crystal  case  functional  remark  result
isolated Ga⁰–Ba⁰ atom pair  lowest electronic state found, classical scattering, repulsive part of the potential, vs. center-of-mass energy  scalar-relativistic LDA  not checked against measurements  MTCS at 100 eV 4.87 Å²; MTCS at 300 eV 2.99 Å²; MTCS at 1000 eV 1.67 Å²; MTCS at 3000 eV 0.878 Å²
an isolated pair of neutral Ne and Ba atoms  lowest electronic state found, classical scattering by the repulsive part of the potential, by centre-of-mass energy  scalar-relativistic PBE0  not checked against measurements  MTCS at 100 eV 3.58 Å²; MTCS at 300 eV 2.13 Å²; MTCS at 1000 eV 1.07 Å²
isolated Ti⁰–Tl⁰ atom pair  lowest electronic state found, classical scattering, repulsive part of the potential, vs. center-of-mass energy  scalar-relativistic r2SCAN  not checked against measurements  MTCS at 100 eV 4.80 Å²; MTCS at 300 eV 2.94 Å²; MTCS at 1000 eV 1.61 Å²; MTCS at 3000 eV 0.861 Å²
isolated K⁰–Hf⁰ atom pair  lowest electronic state found, classical scattering, repulsive part of the potential, vs. center-of-mass energy  scalar-relativistic CCSD(T)  not checked against measurements  MTCS at 100 eV 4.38 Å²; MTCS at 300 eV 2.63 Å²; MTCS at 1000 eV 1.40 Å²
isolated Ne⁰–Tc⁰ atom pair  lowest electronic state found, classical scattering, repulsive part of the potential, vs. center-of-mass energy  scalar-relativistic CCSD(T)  not checked against measurements  MTCS at 100 eV 3.13 Å²; MTCS at 300 eV 1.78 Å²; MTCS at 1000 eV 0.908 Å²; MTCS at 3000 eV 0.424 Å²
isolated Ge⁰–Cs⁰ atom pair  lowest electronic state found, classical scattering, repulsive part of the potential, vs. center-of-mass energy  scalar-relativistic ωB97M-V  not checked against measurements  MTCS at 100 eV 5.15 Å²; MTCS at 300 eV 3.13 Å²; MTCS at 1000 eV 1.72 Å²; MTCS at 3000 eV 0.897 Å²
isolated Ne⁰–Cs⁰ atom pair  lowest electronic state found, classical scattering, repulsive part of the potential, vs. center-of-mass energy  scalar-relativistic LDA  not checked against measurements; the basis may hold a barely bound electron too tightly  MTCS at 3000 eV 0.495 Å²
an isolated pair of neutral Na and P atoms  lowest electronic state found, classical scattering by the repulsive part of the potential, by centre-of-mass energy  scalar-relativistic CCSD(T)  not checked against measurements  MTCS at 100 eV 2.39 Å²; MTCS at 300 eV 1.34 Å²; MTCS at 1000 eV 0.593 Å²; MTCS at 3000 eV 0.234 Å²
an isolated pair of neutral Li and Re atoms  lowest electronic state found, classical scattering by the repulsive part of the potential, by centre-of-mass energy  scalar-relativistic r2SCAN  not checked against measurements  MTCS at 100 eV 2.08 Å²; MTCS at 300 eV 1.14 Å²; MTCS at 1000 eV 0.520 Å²; MTCS at 3000 eV 0.220 Å²
neutral Sn atom interacting with a second neutral Sn atom in vacuum  lowest electronic state found, classical scattering, repulsive part of the potential, vs. center-of-mass energy  scalar-relativistic CCSD(T)  not checked against measurements  MTCS at 100 eV 5.43 Å²; MTCS at 300 eV 3.60 Å²
isolated Li⁰–Ni⁰ atom pair  lowest electronic state found, classical scattering, repulsive part of the potential, vs. center-of-mass energy  scalar-relativistic PBE0  not checked against measurements  MTCS at 100 eV 1.42 Å²; MTCS at 300 eV 0.728 Å²; MTCS at 1000 eV 0.301 Å²; MTCS at 3000 eV 0.117 Å²
isolated V⁰–Zr⁰ atom pair  lowest electronic state found, classical scattering, repulsive part of the potential, vs. center-of-mass energy  scalar-relativistic ωB97M-V  not checked against measurements  MTCS at 100 eV 3.72 Å²; MTCS at 300 eV 2.39 Å²; MTCS at 1000 eV 1.32 Å²; MTCS at 3000 eV 0.660 Å²
isolated P⁰–Ir⁰ atom pair  lowest electronic state found, classical scattering, repulsive part of the potential, vs. center-of-mass energy  scalar-relativistic MP2  not checked against measurements  MTCS at 100 eV 3.91 Å²; MTCS at 300 eV 2.51 Å²; MTCS at 1000 eV 1.34 Å²
isolated Cd⁰–Ir⁰ atom pair  lowest electronic state found, classical scattering, repulsive part of the potential, vs. center-of-mass energy  scalar-relativistic ωB97M-V  not checked against measurements  MTCS at 100 eV 5.49 Å²; MTCS at 300 eV 3.58 Å²; MTCS at 1000 eV 2.08 Å²; MTCS at 3000 eV 1.18 Å²
an isolated pair of neutral Se and Os atoms  lowest electronic state found, classical scattering by the repulsive part of the potential, by centre-of-mass energy  scalar-relativistic MP2  not checked against measurements  MTCS at 100 eV 4.72 Å²; MTCS at 300 eV 3.12 Å²; MTCS at 1000 eV 1.76 Å²; MTCS at 3000 eV 0.982 Å²
isolated Ti⁰–Te⁰ atom pair  lowest electronic state found, classical scattering, repulsive part of the potential, vs. center-of-mass energy  scalar-relativistic MP2  not checked against measurements; less sure, as one determinant describes the pair poorly  MTCS at 100 eV 4.75 Å²; MTCS at 300 eV 2.88 Å²; MTCS at 1000 eV 1.47 Å²; MTCS at 3000 eV 0.750 Å²
isolated H⁰–Ni⁰ atom pair  lowest electronic state found, classical scattering, repulsive part of the potential, vs. center-of-mass energy  scalar-relativistic CCSD(T)  not checked against measurements; less sure, as one determinant describes the pair poorly  MTCS at 100 eV 0.713 Å²; MTCS at 300 eV 0.341 Å²; MTCS at 1000 eV 0.123 Å²; MTCS at 3000 eV 0.0368 Å²
isolated Fe⁰–I⁰ atom pair  lowest electronic state found, classical scattering, repulsive part of the potential, vs. center-of-mass energy  scalar-relativistic MP2  not checked against measurements; less sure, as one determinant describes the pair poorly  MTCS at 100 eV 4.51 Å²; MTCS at 300 eV 2.84 Å²; MTCS at 1000 eV 1.51 Å²
an isolated pair of neutral F and Pt atoms  lowest electronic state found, classical scattering by the repulsive part of the potential, by centre-of-mass energy  scalar-relativistic ωB97M-V  not checked against measurements  MTCS at 100 eV 3.10 Å²; MTCS at 300 eV 1.92 Å²; MTCS at 1000 eV 1.02 Å²; MTCS at 3000 eV 0.503 Å²
an isolated pair of neutral Te and Pt atoms  lowest electronic state found, classical scattering by the repulsive part of the potential, by centre-of-mass energy  scalar-relativistic r2SCAN  not checked against measurements  MTCS at 100 eV 5.68 Å²; MTCS at 300 eV 3.82 Å²; MTCS at 1000 eV 2.21 Å²; MTCS at 3000 eV 1.25 Å²
isolated Cd⁰–Os⁰ atom pair  lowest electronic state found, classical scattering, repulsive part of the potential, vs. center-of-mass energy  scalar-relativistic r2SCAN  not checked against measurements  MTCS at 100 eV 5.44 Å²; MTCS at 300 eV 3.52 Å²; MTCS at 1000 eV 2.05 Å²; MTCS at 3000 eV 1.17 Å²
isolated Fe⁰–Co⁰ atom pair  lowest electronic state found, classical scattering, repulsive part of the potential, vs. center-of-mass energy  scalar-relativistic ωB97M-V  not checked against measurements  MTCS at 100 eV 2.96 Å²; MTCS at 300 eV 1.88 Å²; MTCS at 1000 eV 1.03 Å²; MTCS at 3000 eV 0.550 Å²
isolated Zn⁰–Pb⁰ atom pair  lowest electronic state found, classical scattering, repulsive part of the potential, vs. center-of-mass energy  scalar-relativistic CCSD(T)  not checked against measurements  MTCS at 100 eV 4.81 Å²; MTCS at 300 eV 3.14 Å²
isolated Tc⁰–Pt⁰ atom pair  lowest electronic state found, classical scattering, repulsive part of the potential, vs. center-of-mass energy  scalar-relativistic ωB97M-V  not checked against measurements  MTCS at 100 eV 4.93 Å²; MTCS at 300 eV 3.35 Å²; MTCS at 1000 eV 2.01 Å²; MTCS at 3000 eV 1.13 Å²
an isolated pair of neutral P atoms  lowest electronic state found, classical scattering by the repulsive part of the potential, by centre-of-mass energy  scalar-relativistic CCSD(T)  not checked against measurements  MTCS at 100 eV 3.02 Å²; MTCS at 300 eV 1.60 Å²; MTCS at 1000 eV 0.728 Å²; MTCS at 3000 eV 0.298 Å²
isolated Mg⁰–Tl⁰ atom pair  lowest electronic state found, classical scattering, repulsive part of the potential, vs. center-of-mass energy  scalar-relativistic CCSD(T)  not checked against measurements  MTCS at 100 eV 4.08 Å²; MTCS at 300 eV 2.49 Å²; MTCS at 1000 eV 1.27 Å²
an isolated pair of neutral Mo and Ru atoms  lowest electronic state found, classical scattering by the repulsive part of the potential, by centre-of-mass energy  scalar-relativistic LDA  not checked against measurements  MTCS at 100 eV 4.33 Å²; MTCS at 300 eV 2.95 Å²; MTCS at 1000 eV 1.76 Å²; MTCS at 3000 eV 0.940 Å²
isolated Hf⁰–Ta⁰ atom pair  lowest electronic state found, classical scattering, repulsive part of the potential, vs. center-of-mass energy  scalar-relativistic ωB97M-V  not checked against measurements  MTCS at 100 eV 5.01 Å²; MTCS at 300 eV 3.40 Å²; MTCS at 1000 eV 2.07 Å²; MTCS at 3000 eV 1.24 Å²
isolated C⁰–Si⁰ atom pair  lowest electronic state found, classical scattering, repulsive part of the potential, vs. center-of-mass energy  scalar-relativistic CCSD(T)  not checked against measurements; less sure, as one determinant describes the pair poorly  MTCS at 100 eV 1.81 Å²; MTCS at 300 eV 0.899 Å²; MTCS at 1000 eV 0.374 Å²; MTCS at 3000 eV 0.135 Å²
isolated Ge⁰–Rh⁰ atom pair  lowest electronic state found, classical scattering, repulsive part of the potential, vs. center-of-mass energy  scalar-relativistic CCSD(T)  not checked against measurements  MTCS at 100 eV 4.30 Å²
an isolated pair of neutral He and Ca atoms  lowest electronic state found, classical scattering by the repulsive part of the potential, by centre-of-mass energy  scalar-relativistic CCSD(T)  not checked against measurements  MTCS at 100 eV 1.32 Å²; MTCS at 300 eV 0.586 Å²; MTCS at 1000 eV 0.207 Å²; MTCS at 3000 eV 0.0620 Å²
isolated Ba⁰–Hg⁰ atom pair  lowest electronic state found, classical scattering, repulsive part of the potential, vs. center-of-mass energy  scalar-relativistic ωB97M-V  not checked against measurements  MTCS at 100 eV 6.09 Å²; MTCS at 300 eV 3.97 Å²; MTCS at 1000 eV 2.33 Å²; MTCS at 3000 eV 1.31 Å²